{"compound": "orthorhombic La5CoAl2", "space_group": "Pbam, No. 55", "method": "DFT (r2SCAN)", "V_zz at the Co nucleus [×10²¹ V/m²]": 13.5, "electric field gradient asymmetry η at the cobalt nucleus": 0.03, "absolute value of the nuclear quadrupole coupling constant of cobalt [MHz]": 137, "highest Co NQR frequency [MHz]": 29.4, "V_zz at the Al nucleus [×10²¹ V/m²]": -0.75, "electric field gradient asymmetry η at the aluminum nucleus": 0.29}
{"compound": "rhombohedral Ra3SrZn2W2O12", "space_group": "R3m, No. 160", "method": "DFT (r2SCAN)", "V_zz at the Sr nucleus [×10²¹ V/m²]": -1.43, "electric field gradient asymmetry η at the strontium nucleus": 0.00, "absolute value of the nuclear quadrupole coupling constant of strontium [MHz]": 10.5, "highest Sr NQR frequency [MHz]": 1.76}